r²SCAN gives substitutional Al on the Zn site in Cs$_{2}$Po$_{2}$Zn in C2/c, No. 15 (1 in 6) (remark: doubtful: the moment doesn't fit the electron count, so bands are partly filled on this k-mesh) a net spin moment of the cell of 0.778 μB and a largest spin moment on one atom of 0.123 μB.
r²SCAN predicts that substitutional Zn on the Li site in F$_{6}$Li$_{2}$V in P4$_{2}$/mnm, No. 136 (1 in 8) has a net spin moment of the cell of 5 μB and a largest spin moment on one atom of 1.149 μB.
rSCAN gives Co substituting for Mg in MgGeAs2 in I-42d (1 in 8) a net spin moment of the cell of 3 μB and a largest spin moment on one atom of 2.315 μB.
r²SCAN predicts that substitutional Pt on the Ti site in Heusler AlCo$_{2}$Ti (1 in 8) (remark: doubtful: two programs disagree under PBEsol) has a net spin moment of the cell of 9.999 μB.